Calculated properties

Crystal & Symmetry & Case & Theory & Remark & Result & experimental value \\
\hline
tetragonal TaSbO$_5$ & I4mm, #107 & pressure: 6 GPa & PBE0@PBE & - & theoretical band-gap energy 4.68 eV & - \\
trigonal Hf$_2$ZrS$_6$ & P$\bar{3}$m1, #164 & uniaxial strain ε = -0.75% along [1$\bar{1}$00] & HSE06@PBE & - & theoretical band-gap energy 1.67 eV & - \\
VSnS$_4$ & - & sheet, isotropic in-plane strain of -1% & DFT (PBEsol) & - & nearest-neighbor distance averaged over all atoms 2.389 Å; thickness between the outermost atoms 2.898 Å; minimum first-shell distance around V 2.349 Å; longest V–neighbour distance in the first coordination sphere 2.374 Å & - \\
monoclinic ordered Sn$_{0.5}$Si$_{0.5}$O$_2$ & C2, #5 & +2.4% biaxial strain parallel to (010), zero out-of-plane strain & PBE+D3(BJ) & - & CBM effective mass 0.65 mₑ & - \\
monoclinic ordered Hg$_{0.625}$Zn$_{0.375}$S$_{0.5}$Se$_{0.5}$ & Cm, #8 & - & PET-MAD-S 1.6 (machine-learned potential) & without LO-TO splitting & highest-frequency Γ mode without LO–TO splitting 294 cm^-1 & - \\
cubic CuSe & F$\bar{4}$3m, #216 & - & DFT-LDA & doubtful: it includes the strain energy of another functional's geometry & formation enthalpy -0.09 eV atom⁻¹ & CuSe (hexagonal, P63/mmc): formation enthalpy -0.207 eV/atom \\
orthorhombic Ca$_3$GeS & Imma, #74 & - & DFT (PBEsol) & - & formation enthalpy -1.13 eV atom⁻¹ & - \\
trigonal Ge$_2$As$_2$Te$_5$ & P$\bar{3}$m1, #164 & uniaxial strain ε = +2% along [11$\bar{2}$0] & rev-vdW-DF2 & - & theoretical band-gap energy 0.16 eV & - \\
monoclinic Hf$_2$TiVO$_8$ & C2/m, #12 & - & DFT (PBEsol) & - & magnetic moment per atom 0.08 μB per atom & - \\
triclinic ZrTi$_2$SiO$_8$ & P$\bar{1}$, #2 & - & SevenNet-0 (machine-learned potential) & - & formation enthalpy -2.95 eV atom⁻¹ & - \\
hexagonal ordered W$_{0.25}$Mo$_{0.75}$S$_2$ & P$\bar{6}$m2, #187 & +2% (0001) biaxial strain & GFN1-xTB (tight binding) & doubtful: it relaxed to a cell whose proportions differ from the given one's by over 8% & volume 18.2 A^3/atom & - \\
tetragonal Al$_3$PAs$_2$ & I$\bar{4}$m2, #119 & uniaxial strain ε = +1.5% along [100] & DFT (PBEsol) & - & energy relative to the unstrained structure 1.632 meV atom⁻¹; tension-positive uniaxial stress 1.600 GPa & - \\
cubic ordered Sc$_{0.75}$In$_{0.25}$N & Pm$\bar{3}$m, #221 & -2.4% (001) biaxial strain & DFT (PBE) & - & theoretical band-gap energy 0.29 eV & - \\
Ti3VSi8 & Amm2 & -2.4% biaxial strain in the (001) plane, other dimensions held & SCAN & - & theoretical band-gap energy 0.00 eV & - \\
K2NaScF6 & P4/mmm & +1.6% biaxial strain in the (110) plane & DFT-LDA & doubtful & CBM effective mass 4.41 mₑ & - \\
PtPdSe4 & P21/c & - & rev-vdW-DF2 & - & volume 22.3 A^3/atom & - \\